First-principles data

Within PBEsol, CdBe₃SeTe₃ (R3m) (remark: without LO-TO splitting) is found to have a highest phonon wavenumber at q = 0 (without LO–TO splitting) of 534 1/cm. ZrHfBa₂O₆ (Fm3̄m) ((001) plane strained biaxially by -3%) was studied in BEEF-vdW (remark: without LO-TO splitting), where its highest phonon wavenumber at q = 0 (without LO–TO splitting) equals 853 1/cm. chalcopyrite beryllium silicon nitride (at 10 GPa) was studied in PBEsol (remark: without LO-TO splitting), where its highest phonon wavenumber at q = 0 (without LO–TO splitting) equals 918 1/cm. Within PBEsol, Ni₄Mn₃Co (P4/mmm) (under uniaxial strain of +2.4% in the [110] direction, other dimensions fixed) (remark: not the ground state; without LO-TO splitting) is found to have a highest phonon wavenumber at q = 0 (without LO–TO splitting) of 278 1/cm. ScHfRh2 (Fm-3m) was studied in HSE06 (remark: without LO-TO splitting), where its highest phonon wavenumber at q = 0 (without LO–TO splitting) equals 240 1/cm. Within PBEsol, TiAuGa (F-43m) (remark: without LO-TO splitting) is found to have a highest phonon wavenumber at q = 0 (without LO–TO splitting) of 231 1/cm. potassium metaphosphate (R3m) was studied in PBEsol (remark: without LO-TO splitting), where its highest phonon wavenumber at q = 0 (without LO–TO splitting) equals 1241 1/cm. SnSr₂I₆ (C2/m) ((001) plane strained biaxially by -1.5%) was studied in rVV10 (remark: without LO-TO splitting), where its highest phonon wavenumber at q = 0 (without LO–TO splitting) equals 145 1/cm. Within r2SCAN, Al₅CoTi (P4/mmm) (remark: without LO-TO splitting) is found to have a highest phonon wavenumber at q = 0 (without LO–TO splitting) of 393 1/cm. Within LDA, IrPtSi (F4̄3m) (remark: without LO-TO splitting) is found to have a highest phonon wavenumber at q = 0 (without LO–TO splitting) of 375 1/cm. Within PBEsol, HgPb₄TeSe₄ (I4/m) (remark: without LO-TO splitting) is found to have a highest phonon wavenumber at q = 0 (without LO–TO splitting) of 129 1/cm. MgScCuTe3 (P21/m) was studied in PBEsol (remark: without LO-TO splitting), where its highest phonon wavenumber at q = 0 (without LO–TO splitting) equals 238 1/cm.